We ran r2SCAN-D4/SMD//B3LYP-D4 on the reaction of H3O⁺(aq) with the SiO2 model cluster SiF3-OSiH3 that hydrolyzes the Si–O bond (1 further explicit water, etchant at 1 mol/L, associative path) (remark: this method missed its lab check; a structure keeps a stray imaginary mode; with so few waters the separated reactants lie too high, so the etchant seems too reactive) and found that its Gibbs energy of the second intermediate relative to the separated reactants (adduct, 25 °C) is 81.0 kJ/mol.
When the aqueous cleavage of the Ga-As bond of Ga(OH)2(H2O)-AsH2 (a cluster model of GaAs) by HBr (3 further explicit waters, etchant at 1 mol/L, its parts already together, a path on which the metal first binds the new group) is calculated with ωB97M-V/SMD//B3LYP-D4 (remark: this method missed its lab check; includes the metal's uptake of water; the metal may hold too few waters), the Gibbs energy of the second intermediate relative to the separated reactants (with the bond whole and a new group other than water on the metal, 25 °C) is -13.2 kJ/mol.
When Si–F bond breaking by H3PO4-assisted water attack on the Si(OSiH3)3–F cluster model of fluorinated SiO2 in aqueous media (3 further explicit waters, etchant at 1 mol/L, associative path) is calculated with ωB97M-V/SMD//B3LYP-D4 (remark: this method missed its lab check), the Gibbs energy of the second intermediate relative to the separated reactants (adduct, 25 °C) is 56.8 kJ/mol.